bare W(110), ordered monolayer of the phosphonic acid C6H2F5O3P (R-PO(OH)2 → RPO3H* + ½ H2, R = pentafluorophenyl), 4.04 molecules per nm², 2 per cell by rev-vdW-DF2 (remark: this kind of calculation missed its lab check; such changes were mostly too negative) => coating-induced work function change -1.12 eV
orthorhombic (Pca2_1) Hf₀.₅Zr₀.₅O₂(001) ferroelectric capacitor with W(110) electrodes at zero bias, 8 cation planes thick, ordered alloy, bcc W strained to fit the film, abrupt single-domain model, polarization counted from cubic fluorite, with Mo in place of all the outermost cations and 1 O added for each outermost cation at its top interface, polarized toward the top interface by r2SCAN+rVV10 (remark: the same calculation in HSE06 missed its lab check) => EC − EF at the interface that the polarisation points away from 1.58 eV, electron barrier height for polarization directed toward the interface 2.22 eV, Φp (P pointing away from the interface) 3.04 eV, hole barrier height for polarization directed toward the interface 2.41 eV
adsorbate-free Al(111), Zr atom (bonded to 3 N and 5 C, and to Al of the surface) of intact adsorbed ZrCp(NMe2)3, surface coverage 0.91 nm⁻² by PBEsol ΔSCF on r2SCAN+rVV10 geometries (remark: its lab check passed, but had no case like this; partly dissociated, with a bond stretched by over 18%; its calibration, in a metal, may not carry over; less sure for a transition metal in a compound) => Zr 3d5/2 binding energy (referenced to the Fermi level, calibrated to one measured line) 180.52 eV
Σ3 (111)[11̄0] symmetric tilt grain boundary of CsCl-structured RuAl with substitutional Sn on Al sites, boundary loaded with 6.49 solute atoms per nm² by r2SCAN meta-GGA => minimum Sn-Ru distance 2.74 angstrom, minimum Sn-Al distance 3.26 angstrom, tin solute charge by Bader partitioning 0.58 e, segregation-induced normal expansion of the grain boundary, relative to the undecorated boundary 0.32 angstrom
CH₂CHCH₂-precovered Rh(211) (2.8 CH₂CHCH₂ per nm²) with adsorbed COOH, cell cross-section 1.07 nm^2 by r2SCAN+rVV10//rev-vdW-DF2 (remark: the same calculation in rev-vdW-DF2 missed its lab check on clean surfaces; the slab's lower magnetic state isn't used) => E_form (ref. H₂O(g), CH₄(g), H₂(g)) 1.24 eV, coverage-induced change in adsorption energy from the clean surface (positive if weaker) 0.18 eV
aqueous equilibrium [As(C2H4NO2)(OH)5]⁻ ⇌ [AsO3(C2H4NO2)]²⁻ + 2 H2O + H⁺, ligand, in any protonation state: glycinate by r2SCAN-D4/SMD//B3LYP-D4 with 12 explicit outer waters (remark: the same calculation in ωB97M-V/SMD missed its lab check; the method's mean absolute error on like measurements is 2.6 log units) => acid dissociation exponent at 25 °C 6.2
Ru(cyclo-CCHCHCHCH)(C₂H₅)(CO)₂* → Ru(C₂H₅)(CO)₂* + cyclo-CCHCHCHCH* on Ru(101̄1) by optB88-vdW//rev-vdW-DF2 (remark: this method puts whole depositions too far uphill; a ligand is bound by another atom than usual; an adsorbate's ring lies on the surface, and has nearly left its metal) => energy change of the surface reaction, each species adsorbed on its own 0.13 eV
Zr (space group P63/mmc), Mg on Zr's site by r2SCAN meta-GGA => μ(Mg) 0 Bohr magnetons, trace of the relaxation volume tensor -2.9 Å³, minimum Mg-Zr distance 3.18 angstrom